Simulation summary

Formula	Space group	Case	Theory	Remark	Formation energy [eV]
Ge2Bi2Te5	P1, No. 1	neutral Bi_Te defect (site 5 of 10), 36-atom supercell, referenced to the pure elements	PBEsol	-	0.9
Au2AgIn2	Pmmn	neutral Au vacancy (next to 2 Ag and 6 In), 30-atom cell, from the pure elements	vdW-DF-cx	doubtful: it includes the strain energy of another functional's geometry	0.9
InGa3P2As2	R3m	neutral As-on-P antisite (site 3 of 4), 48-atom cell, from the pure elements	PBEsol	doubtful: it relaxed to a cell whose proportions differ from the given one's by over 8%	0.1
Sn2Si6C7Ge	Cm, No. 8	neutral Va_Sn defect (site 2 of 2), 32-atom supercell, referenced to the pure elements	PBEsol	-	3.7
CsAg3Br6	P1	neutral Br vacancy (site 6 of 6), 30-atom cell, from the pure elements	r2SCAN	-	0.5
PbSnS2	P3m1, No. 156	neutral Va_S defect (next to 3 Pb), 36-atom supercell, referenced to the pure elements	LDA	-	2.0
Au4Ag7Sb	C2/m, No. 12	neutral Va_Ag defect (site 1 of 4), 36-atom supercell, referenced to the pure elements	HSE06	doubtful: it includes the strain energy of another functional's geometry	0.8
hexagonal LaH3O3	-	neutral Va_O defect, 28-atom supercell, referenced to the pure elements	PBEsol	-	4.0